Q: What does DFT-r2SCAN give for V(OH)F (Cc)?
A: The density is 3.61 g/cm³, the energy above competing phases is 179 meV/atom and the cohesive energy is 4.73 eV/atom.

Task: estimate the DFT-r2SCAN result for LiPtGe (Pnma) (no spin).
Answer: density 9.40 g/cm³, cohesive energy 4.37 eV/atom and states at Fermi level 0.318 per eV per atom